Crystal & Space group & System & Functional & Remark & Result & measured \\
\hline
hcp osmium & - & at 5 GPa & PBEsol & - & D(E) averaged from about 0.2 eV below to about 0.2 eV above EF 0.581 states/eV per atom; Fermi-surface average of vF 8.090 10⁵ m/s; melting temperature 3545 K & Os (hexagonal, P63/mmc) at ambient pressure: melting point = 3000 °C, or 3273 K \\
Ge3Sn2C3 & P3m1 & [0001] axis strained uniaxially by +2.4% & LDA & - & D(E) averaged from about 0.2 eV below to about 0.2 eV above EF 0.322 states/eV per atom & - \\
AgCuCoSn & F-43m & at 5 GPa & r2SCAN & - & D(E) averaged from about 0.2 eV below to about 0.2 eV above EF 0.283 states/eV per atom; Fermi-surface average of vF 7.883 10⁵ m/s; spin polarization near the Fermi level -11.78 % & - \\
CaMg4Sc & F-43m & - & PBEsol & - & D(E) averaged from about 0.2 eV below to about 0.2 eV above EF 0.832 states/eV per atom & - \\
Hf2VRu & P4/mmm & - & WC & - & D(E) averaged from about 0.2 eV below to about 0.2 eV above EF 1.281 states/eV per atom; Fermi-surface average of vF 3.542 10⁵ m/s & - \\
KLaNb2O6 & P4/mmm & - & WC & - & D(E) averaged from about 0.2 eV below to about 0.2 eV above EF 0.290 states/eV per atom & - \\
Zr2NCl & P-6m2 & +2.4% biaxial strain in the (0001) plane & LDA & - & D(E) averaged from about 0.2 eV below to about 0.2 eV above EF 0.445 states/eV per atom; Fermi-surface average of vF 3.548 10⁵ m/s & - \\
Zr3C2 & P6_3/mmc & - & r2SCAN & - & D(E) averaged from about 0.2 eV below to about 0.2 eV above EF 0.213 states/eV per atom & - \\
Ag2CuSn & Pmm2 & [001] axis strained uniaxially by +0.5% & PBEsol & - & D(E) averaged from about 0.2 eV below to about 0.2 eV above EF 0.270 states/eV per atom; elastic strain energy 0.093 meV per atom; σ_uniaxial (tensile > 0) 0.314 GPa & - \\
ThGa2 & P6/mmm & -0.75% (0001) biaxial strain & r2SCAN & - & D(E) averaged from about 0.2 eV below to about 0.2 eV above EF 0.246 states/eV per atom; Fermi-surface average of vF 5.056 10⁵ m/s; elastic strain energy 1.412 meV per atom; average in-plane normal stress (+ tensile, − compressive) -1.425 GPa & - \\
NbO2 & - & sheet, +1.6% uniaxial strain along a shortest lattice vector & rev-vdW-DF2 & doubtful: the cells may differ in a second way, such as a distortion that only some of them made, so their differences needn't come from the stated change & D(E) averaged from about 0.2 eV below to about 0.2 eV above EF 0.652 states/eV per atom; elastic strain energy 1.440 meV per atom; uniaxial stress (tension positive) 2.074 N/m & - \\
Sn2Pb3Si3 & Pm & at 3 GPa & LDA & - & D(E) averaged from about 0.2 eV below to about 0.2 eV above EF 0.321 states/eV per atom & - \\
TiGeSi & F222 & - & PBEsol & - & D(E) averaged from about 0.2 eV below to about 0.2 eV above EF 0.375 states/eV per atom & - \\
NbTiSiGe & Pmmm & at 5 GPa & optB88-vdW & - & D(E) averaged from about 0.2 eV below to about 0.2 eV above EF 0.590 states/eV per atom; Fermi-surface average of vF 4.761 10⁵ m/s & - \\
BaPd2Ge2 & I4/mmm & at 8 GPa & LDA & - & D(E) averaged from about 0.2 eV below to about 0.2 eV above EF 0.776 states/eV per atom & - \\
TiNbRu2 & Fm-3m & - & PBE & doubtful & D(E) averaged from about 0.2 eV below to about 0.2 eV above EF 0.897 states/eV per atom & - \\